{"compound": "MoMn", "space_group": "Cmmm", "system": "+0.5% uniaxial strain along [100]", "method": "DFT-PBEsol", "magnetic moment per atom [μB per atom]": 0.67}
{"compound": "Ga1 Mn6 Sc1 Sn5", "space_group": "P-6m2", "method": "DFT-PBE", "magnetic moment per atom [μB per atom]": 1.03}